At the LDA level, W2MoSi4Ge2 (space group #5) ((001)-plane biaxial strain: -3.6%) (remark: doubtful: the gap is so narrow that the bands may be crossed or inverted) shows a calculated E_g^dir of 0.522 eV.
At the r2SCAN level, molybdenum (space group #229) shows a bulk modulus B of 272 GPa. In the lab, it shows a bulk modulus of 272.5 GPa (298 K, isothermal).
According to PBE, rutile palladium(IV) oxide (at p = 4 GPa) has a volume per atom of 11 A^3/atom.
At the SevenNet-0 (machine-learned potential) level, titanium orthosilicate (space group #216) (F-43m starting geometry) shows a longitudinal sound speed in the polycrystalline material of 9.002 km/s, a transverse acoustic velocity v_T in polycrystalline form of 3.632 km/s and a Θ_D (elastic) of 444.6 K.